{"compound": "ferroelectric orthorhombic hafnium oxide", "system": "P = 8 GPa", "method": "optB88-vdW", "remark": "doubtful: it includes the strain energy of another functional's geometry", "enthalpy difference with respect to the P42/nmc structure [meV/atom]": -25.22}
{"compound": "ferroelectric orthorhombic zirconia", "system": "P = 7.5 GPa", "method": "LDA (VWN)", "remark": "doubtful: it includes the strain energy of another functional's geometry", "enthalpy difference with respect to the P42/nmc structure [meV/atom]": 5.200}
{"compound": "titanium disulfide", "space_group": "No. 194", "system": "P = 4 GPa", "method": "DFT (LDA)", "remark": "doubtful: it includes the strain energy of another functional's geometry", "enthalpy difference with respect to the P42/nmc structure [meV/atom]": -155.8}